With r2SCAN, we obtain for Lu2GeO5 (No. 15) a bulk modulus of 88 GPa.